| compound | case | functional | remark | quadrupole coupling C_Q of ⁶⁷Zn [MHz] |
|---|---|---|---|---|
| low-density amorphous InGaZnO₄ (5.53 g/cm³) | Zn atom (bonded to 5 O at 1.92 to 2.23 Å), defect-free, quenched sample 2 | HSE06 on r2SCAN geometries | such values missed their lab check; a learned potential made the glass | -28.9 |